Crystal, Space group, Case, Method, Remark, Result
Zn on Hf's site near the interface of amorphous HfO2 on amorphous InGaZn4O7, -, "5.9 Å into the amorphous HfO2 from interface 1, at a site bonded to 6 O", HSE06 hybrid DFT, one site in one model; includes a wider rearrangement of the stack; involves a charge at which the stack's own anions bond to each other; not converged with the cell's size; this method missed its lab check; includes rebonding, configuration-coordinate difference ΔQ between the 0 and -2 charge states 34.6 amu^½ Å
V_N defect in the interface region of Si2N2O on Si(001), -, "interface 1, depth 0.4 Å into a-Si2N2O, 3 silicon neighbors", HSE06 hybrid DFT, one site in one model; one charge is only metastable; this method missed its lab check; includes rebonding, configuration-coordinate difference ΔQ between the +1 and 0 charge states 10.5 amu^½ Å
monoclinic hafnium oxide, P21/c, "defect pair of Ti substituting for Hf and N in an interstitial position (Ti_Hf–N_i), net spin moment: 0 μB for charge +3, 1 μB for charge +2, metastable defect configuration for charge +2", DD-r2SCAN, it has rearranged away from the named sites, "configuration-coordinate difference ΔQ between the q = +3 and q = +2 equilibrium geometries 1.95 amu^½ Å; max. atomic displacement, +3/+2 0.14 angstrom"
HfZrO4, Pc, "Cr on Hf's site, net spin 2 μB at charge 0 and 3 μB at charge -1", HISS, -, "configuration-coordinate difference ΔQ between the q = 0 and q = -1 equilibrium geometries 2.52 amu^½ Å; max. atomic displacement, 0/-1 0.25 angstrom"
alpha-quartz silica, P3221, "defect pair of Sn substituting for Si and H in an interstitial position (Sn_Si–H_i), total spin moment of 0 μB in the +1 charge state and 1 μB in the 0 charge state", HISS, -, "configuration-coordinate difference ΔQ between the q = +1 and q = 0 equilibrium geometries 8.44 amu^½ Å; max. atomic displacement, +1/0 0.62 angstrom"
wurtzite gallium nitride, -, "defect pair of Li substituting for Ga and Sc substituting for Ga (LiGa–ScGa), total spin moment of 1 μB in the -1 charge state and 0 μB in the -2 charge state", HSE06 hybrid DFT, -, "configuration-coordinate difference ΔQ between the q = -1 and q = -2 equilibrium geometries 1.78 amu^½ Å; max. atomic displacement, -1/-2 0.19 angstrom"
V_N defect in the interface region of HfO2 on GaN(0001), -, "1.5 Å inside GaN from its Ga-polar (0001) interface with HfO2 (interface 1), bonded to 4 Ga", HSE06 hybrid DFT, one site in one model; one charge is only metastable; not converged with the cell's size; this method missed its lab check; includes rebonding, configuration-coordinate difference ΔQ between the -1 and -3 charge states 17.4 amu^½ Å
4H-silicon carbide, P63mc, "defect pair of Sc substituting for Si and a C self-interstitial (Sc_Si–C_i), at a cubic (k) Si lattice site, total spin moment 0 μB in the +1 charge state and 1 μB in the 0 charge state", HISS, -, "configuration-coordinate difference ΔQ between the q = +1 and q = 0 equilibrium geometries 1.90 amu^½ Å; max. atomic displacement, +1/0 0.23 angstrom"
MgO, Fm-3m, "Rh on Mg's site, net spin 0 μB at charge +1 and 1 μB at charge 0", DD-r2SCAN, -, "configuration-coordinate difference ΔQ between the q = +1 and q = 0 equilibrium geometries 1.58 amu^½ Å; max. atomic displacement, +1/0 0.22 angstrom"
beta-gallium oxide, -, "Pd substituting for Ga (PdGa), Ga site with 6 O ligands, mean bond length 2.00 Å, net spin moment 1 μB when the charge is 0 and 2 μB when it is -1", HSE06 hybrid DFT, -, "configuration-coordinate difference ΔQ between the q = 0 and q = -1 equilibrium geometries 2.01 amu^½ Å; max. atomic displacement, 0/-1 0.19 angstrom"
alpha-quartz GeO2, P3121, "vacancy of Ge, net spin 0 μB at charge -2 and 1 μB at charge -3, in a metastable form at charge -2", HISS, one charge is never the lowest (negative U); an unsure charge correction, "configuration-coordinate difference ΔQ between the q = -2 and q = -3 equilibrium geometries 20.24 amu^½ Å; max. atomic displacement, -2/-3 1.68 angstrom"
monoclinic zirconia, -, "Se substituting for O (SeO), O site with 3 Zr ligands, mean bond length 2.09 Å, net spin moment 1 μB when the charge is +3 and 0 μB when it is +2", HSE06 hybrid DFT, it has rearranged away from the named sites; one charge is never the lowest (negative U), "configuration-coordinate difference ΔQ between the q = +3 and q = +2 equilibrium geometries 2.42 amu^½ Å; max. atomic displacement, +3/+2 0.24 angstrom"
diamond cubic silicon, Fd-3m, "defect pair of substitutional S and F in an interstitial position (S_Si–F_i), total spin moment of 0 μB in the +1 charge state and 1 μB in the 0 charge state", HISS, it has rearranged away from the named sites, "configuration-coordinate difference ΔQ between the q = +1 and q = 0 equilibrium geometries 0.32 amu^½ Å; max. atomic displacement, +1/0 0.02 angstrom"
zinc-blende CdTe, F-43m, "Sb on Cd's site, net spin 0 μB at charge +1 and 1 μB at charge 0", HISS, -, "configuration-coordinate difference ΔQ between the q = +1 and q = 0 equilibrium geometries 9.61 amu^½ Å; max. atomic displacement, +1/0 0.72 angstrom"
β-silicon nitride, P63/m, "defect pair of Ti substituting for Si and H in an interstitial position (Ti_Si–H_i), total spin moment of 0 μB in the -1 charge state and 1 μB in the -2 charge state", DD-r2SCAN, -, "configuration-coordinate difference ΔQ between the q = -1 and q = -2 equilibrium geometries 1.16 amu^½ Å; max. atomic displacement, -1/-2 0.11 angstrom"
InGaZnO4, P2/m, "N on O's site next to interstitial H, with its cations ordered, on the O site with 2 Ga + 2 Zn neighbours at a mean 2.03 Å, net spin 1 μB at charge +1 and 0 μB at charge 0, in a metastable form at charge 0", DD-r2SCAN, one charge is never the lowest (negative U); the pair isn't bound at some charges, "configuration-coordinate difference ΔQ between the q = +1 and q = 0 equilibrium geometries 4.86 amu^½ Å; max. atomic displacement, +1/0 0.42 angstrom"
alpha-alumina, -, "Ta substituting for Al (TaAl), total spin moment of 3 μB in the -1 charge state and 2 μB in the -2 charge state", DD-r2SCAN, -, "configuration-coordinate difference ΔQ between the q = -1 and q = -2 equilibrium geometries 6.48 amu^½ Å; max. atomic displacement, -1/-2 1.10 angstrom"
cubic gallium arsenide, -, "As self-interstitial (As_i), net spin moment: 0 μB for charge +1, 1 μB for charge 0, metastable defect configuration for charge +1", DD-r2SCAN, -, "configuration-coordinate difference ΔQ between the q = +1 and q = 0 equilibrium geometries 3.85 amu^½ Å; max. atomic displacement, +1/0 0.22 angstrom"
an O vacancy near the interface of nitrided SiO2 on Si(001), -, "1.1 Å into the amorphous SiO2 from interface 1, at a site bonded to 2 Si", HSE06 hybrid DFT, one site in one model; one charge is only metastable; this method missed its lab check; includes rebonding, configuration-coordinate difference ΔQ between the +2 and 0 charge states 13.4 amu^½ Å
wurtzite aluminum nitride, -, "Cl substituting for N (ClN), total spin moment of 0 μB in the 0 charge state and 1 μB in the -1 charge state", HSE06 hybrid DFT, -, "configuration-coordinate difference ΔQ between the q = 0 and q = -1 equilibrium geometries 1.47 amu^½ Å; max. atomic displacement, 0/-1 0.15 angstrom"
cubic diamond (carbon), -, "substitutional Na (NaC), net spin moment: 0 μB for charge +1, 1 μB for charge 0, metastable defect configuration for charge 0", r2SCAN meta-GGA, the spin is unsure; may be a broken-symmetry spin state, "configuration-coordinate difference ΔQ between the q = +1 and q = 0 equilibrium geometries 1.08 amu^½ Å; max. atomic displacement, +1/0 0.19 angstrom"
zinc-blende ZnS, F-43m, "P substituting for S (PS), total spin moment of 1 μB in the 0 charge state and 0 μB in the -1 charge state", HISS, -, "configuration-coordinate difference ΔQ between the q = 0 and q = -1 equilibrium geometries 2.72 amu^½ Å; max. atomic displacement, 0/-1 0.22 angstrom"
cubic indium phosphide, F-43m, "Nb substituting for In (NbIn), total spin moment of 1 μB in the +1 charge state and 2 μB in the 0 charge state", r2SCAN meta-GGA, -, "configuration-coordinate difference ΔQ between the q = +1 and q = 0 equilibrium geometries 1.32 amu^½ Å; max. atomic displacement, +1/0 0.04 angstrom"
CaF2, Fm-3m, "interstitial H, net spin 1 μB at charge 0 and 0 μB at charge -1", DD-r2SCAN, one charge is never the lowest (negative U), "configuration-coordinate difference ΔQ between the q = 0 and q = -1 equilibrium geometries 2.77 amu^½ Å; max. atomic displacement, 0/-1 0.14 angstrom"